First-principles data

A Ga atom (in ClGa; bonded to Cl, and to 3 Ru of the surface) of reacted GaCl3 (split into ClGa (on Ru) and 2 × Cl (on Ru)) on Ru(0001) surface with a 1/4 ML p(2×2) oxygen adlayer in hcp hollow sites (adsorbed at a surface density of 0.99 × 10¹⁴ per cm²) was studied in r2SCAN+rVV10 (remark: other products may be lower), where its r(Ga-Cl) equals 2.11 Å, its distance from Ga to the nearest surface Ru atom equals 2.38 Å, its length of the longest bond from gallium to surface ruthenium equals 2.75 Å and its z coordinate relative to the highest non-hydrogen atom of the slab without adsorbate equals 0.9 Å.